Calculated properties

SrPd₂SnBi (P4/nmm) by r2SCAN meta-GGA => ωp 4.84 eV, √⟨v_F²⟩ 6.69 ×10⁵ m/s, resistivity–mean free path product (ρλ) 14.5 ×10⁻¹⁶ Ω m², minimum unscreened plasma frequency 3.93 eV, largest principal plasma frequency 5.24 eV, product of bulk resistivity and mean free path (ρ0λ) along the optimal axis 12.6 ×10⁻¹⁶ Ω m²
AuCu3-type LaTl₃ by r2SCAN meta-GGA => elastic constant C11 73.6 GPa, elastic constant C12 38.8 GPa, elastic constant C44 24.9 GPa